At the r²SCAN level, Sb2O5 [C2/c] shows a cv at 298 K of 0.389 J g⁻¹ K⁻¹.
According to r²SCAN, Y(SeO3)F [P21/c] has a cv at 298 K of 0.500 J g⁻¹ K⁻¹.
At the r²SCAN+rVV10 level, Tl2CdBr4 [Pbam] shows a cv at 298 K of 0.205 J g⁻¹ K⁻¹.
At the r²SCAN+rVV10 level, Ca(H2SO4)2(HSO4)2 [P-1] shows a cv at 298 K of 0.830 J g⁻¹ K⁻¹.
According to r²SCAN+rVV10, H9Si3N [P-1] has a cv at 298 K of 1.31 J g⁻¹ K⁻¹.
At the r²SCAN+U level, BiVO(PO4) [P-1] shows a cv at 298 K of 0.379 J g⁻¹ K⁻¹.
At the r²SCAN+U level, SrMo3(BO3)4 [P1] shows a cv at 298 K of 0.519 J g⁻¹ K⁻¹.
At the r²SCAN+U level, rhombohedral FeF3 shows a cv at 298 K of 0.731 J g⁻¹ K⁻¹.